First-principles data

Cs2F6FeRb (space group #225), neutral Rb_i, 30 atoms/cell by r2SCAN+rVV10 → net spin moment of the cell 14 μB, largest spin moment on one atom 4.109 μB